DFT results

| Compound | System | Functional | Result |
|---|---|---|---|
| Hf0.5Zr0.5O2 in the polar orthorhombic Pca2_1 phase | (001) film, +1% biaxial strain, one Hf16Zr16O64 SQS | r2SCAN+rVV10 | Hf effective coordination number 6.7; average bond length lav of Hf 2.140 Å; Zr effective coordination number 6.7; average bond length lav of Zr 2.153 Å; O effective coordination number 3.4; average bond length lav of O 2.145 Å |
| orthorhombic Pbcn HfO2 | epitaxially strained to the (001) plane of the polar phase at +2% biaxial strain, in its own lowest-energy orientation | r2SCAN+rVV10 | Hf effective coordination number 5.9; average bond length lav of Hf 2.109 Å; O effective coordination number 3.0; average bond length lav of O 2.109 Å |